Simulation summary

We ran HSE06 (CP2K, on relaxed structures, auxiliary basis: admm-tz2p) on the Si⁰ → Si³⁺ → O pathway for C diffusion at the Si(110)–SiO2 interface (model H, entry 17, Si–Si = 2.34 Å, Si–O–Si = 129°) and found that its formation energy E_f relative to the atom in bulk crystalline Si is 1.94 eV. When the (21-30) grain boundary of ruthenium is calculated with r²SCAN (VASP, on a learned potential's structure, cutoff ev: 450, mesh ang: 34, semicore: True), the boundary energy γ is 1.94 J/m^2. We ran r²SCAN (VASP, relaxed, arrangements: 8, force limit: 0.015) on Si migration along O-Si⁴⁺-O at the Si(110)/SiO2 interface under -0.1% strain (model A, around site 8, Si-O-Si angles 129° and 153°) and found that its formation energy E_f relative to the atom in bulk crystalline Si is 3.75 eV. We ran r²SCAN (VASP, relaxed, k points: 4) on phosphorus incorporated interstitially in an amorphous Ni0.50Si0.50 film contacting Si (site 2 of sample 3, with 1 nickel and 6 silicon neighbors) and found that its segregation energy relative to the bulk is 0.32 eV, its ΔSBH for electrons is -0.216 eV and its volume increase due to the dopant is 10.5 Å³. When the insertion of BBr into H3C-GeH3 is calculated with CCSD(T) at the basis limit, the insertion TS energy relative to isolated reactants is 112.40 kJ/mol, the Δ_rE is -275.21 kJ/mol and the singlet-triplet energy gap ΔE_ST of the attacker is 227.57 kJ/mol. We ran HSE06 hybrid DFT on Ge migration along the Si⁰–Si²⁺–O path at the Si(001)/SiO2 interface (model A, entry 32, Si–Si distance 2.36 Å, Si–O–Si angle 142°) and found that its final-state energy relative to the initial state of the hop is 0.280 eV. When the S-doped Mo Σ19(116) grain boundary (large-volume substitutional site) is calculated with LDA (CP2K, on a learned potential's structure, mesh ang: 28, transmission mesh ang: 130), the specific GB resistivity γ is 0.918 fΩ m². We ran r2SCAN meta-GGA on Ga for Si in plane 2 (site 1, with 1 Ge and 3 Si as neighbours) at a contact of amorphous Ti0.50(Si,Ge)0.50 on Si0.5Ge0.5, sample 13 and found that its volume increase due to the dopant is 0.397 Å³, its remaining energy difference once the dopant is removed is 0.0010 eV and its unsigned residual change in volume following dopant removal is 0.054 Å³. When O2 on Os(0001) with 1/4 ML O* is calculated with the mean of r²SCAN and BEEF-vdW (remark: may be unconverged), the surface work function φ prior to O2 adsorption is 5.46 eV. We ran r²SCAN (our DFT code, on a learned potential's structure, mesh ang: 45) on the Mo Σ5(210) grain boundary and found that its boundary energy γ is 2.247 J/m^2. We ran r²SCAN (VASP, unrelaxed, k points: 4) on substitutional As on Si site 1 of plane 4, with 4 Si nearest neighbors, in sample 14 of an amorphous Ti0.50Si0.50 contact to Si and found that its segregation energy relative to the bulk is -0.3 eV and its ΔSBH for electrons is -0.499 eV. We ran r²SCAN (VASP, free layers: 2, k points: 12, layers: 4, spin orbit: False) on O/Ir/Ru/Ir(111) and found that its ΔE_ads(O, θ = 1/4 ML) is -1.62 eV and its ω_⊥ of adsorbed O at θ = 1/4 ML is 514 cm-1. When B in a void of the film (site 3, with 3 Ti, 4 Ge and 1 Si as neighbours) at a contact of amorphous Ti0.50(Si,Ge)0.50 on Si0.5Ge0.5, sample 16 is calculated with HSE06 + SOC, the segregation energy relative to the bulk is -0.24 eV and the ΔSBH for electrons is 0.04 eV. We ran kinetic Monte Carlo on the mean of r²SCAN and BEEF-vdW on oxygen on a monolayer of Pd on Au(111), after 3 L of O2 at 350 K and found that its O coverage is 0.12 ML. When As for Si in the film (site 22, with 7 Ti, 1 Ge and 1 Si as neighbours) at a contact of amorphous Ti0.50(Si,Ge)0.50 on Si0.5Ge0.5, wide sample 4 is calculated with r2SCAN meta-GGA, the volume increase due to the dopant is 2.57 Å³, the remaining energy difference once the dopant is removed is 8e-05 eV and the unsigned residual change in volume following dopant removal is 0.18 Å³. When O/Zr(0001) (116 L O2 at 400 K) is calculated with kinetic Monte Carlo on r²SCAN (VASP), the O coverage is 0.82 ML. When the C-decorated (10-11) grain boundary of Ru (interstitial site no. 2) is calculated with r²SCAN (our DFT code, on a learned potential's structure, mesh ang: 32), the ΔE_seg per defect is -0.63 eV. We ran CCSD(T) at the basis limit on the insertion of SiHF into H3Si-PH2 and found that its binding energy of the pre-reaction complex is 50.59 kJ/mol, its insertion TS energy relative to isolated reactants is 10.31 kJ/mol and its Δ_rE is -189.49 kJ/mol. When O migration along the Si⁴⁺–O–Si⁴⁺ bridge in a-SiO2 (model C, across 14, Si–O–Si bond angle 127°) is calculated with r²SCAN (VASP, relaxed, force limit: 0.015), the migration energy is 1.11 eV. When a Σ13(134) grain boundary in Mo with O in hole 1 and O in hole 3 is calculated with r²SCAN (CP2K, on a learned potential's structure), the specific GB resistivity γ is 1.214 fΩ m². When a Σ9(221) grain boundary in Cu is calculated with r²SCAN (CP2K, on a learned potential's structure, mesh ang: 27, transmission mesh ang: 130), the specific GB resistivity γ is 0.246 fΩ m². When O/V(110) (1.4 L O2 at 350 K) is calculated with kinetic Monte Carlo on BEEF-vdW (VASP), the O coverage is 0.30 ML. When substitutional P on Si site 1 of plane 2, with 4 Si nearest neighbors, in sample 3 of an amorphous Ti0.33Si0.67 contact to Si is calculated with HSE06 + SOC, the segregation energy relative to the bulk is -0.79 eV and the ΔSBH for electrons is -0.544 eV. When H diffusion via the O–Si⁴⁺–O path around site 20 (∠Si–O–Si = 144° and 132°) in Si(001)/SiO2 interface model A at a strain of +1.0% is calculated with PET-MAD (a learned potential), the formation energy E_f relative to the atom in bulk crystalline Si is -0.21 eV.